When Ba2 Cu1 Mn1 O14 P4 (space group P1, No. 1) is calculated with r2SCAN+U, the elastic constant (C45) is 4.9 GPa, the elastic constant (C46) is 1.9 GPa and the elastic constant (C56) is -3.7 GPa.

When Rh1 Sb2 (space group Pnnm, No. 58) is calculated with r²SCAN, the elastic constant (C11) is 197 GPa, the elastic constant (C12) is 73.1 GPa, the elastic constant (C13) is 103 GPa, the elastic constant (C22) is 256 GPa, the elastic constant (C23) is 54.5 GPa and the elastic constant (C33) is 133 GPa.

When Ag1 Ba1 La1 S3 (space group Cmcm, No. 63) is calculated with r2SCAN+rVV10, the elastic constant (C11) is 110 GPa, the elastic constant (C12) is 37.7 GPa, the elastic constant (C13) is 27.3 GPa, the elastic constant (C22) is 71.9 GPa, the elastic constant (C23) is 31.4 GPa and the elastic constant (C33) is 93.9 GPa.

When NiAuIn4 (space group P4/mmm) is calculated with r²SCAN, the elastic constant (C11) is 127 GPa, the elastic constant (C12) is 58.8 GPa, the elastic constant (C13) is 66.2 GPa, the elastic constant (C33) is 125 GPa, the elastic constant (C44) is 34.8 GPa and the elastic constant (C66) is 34.5 GPa.